[DFT (PBEsol)] Pb3MgSe2Te2 in R3m (remark: without LO-TO splitting): ω_max(Γ) = 209 cm-1
[HSE06 hybrid DFT] KVOBr3Cl in #1, +1.5% (001) biaxial strain, out-of-plane dimension fixed: calculated band gap = 2.0 eV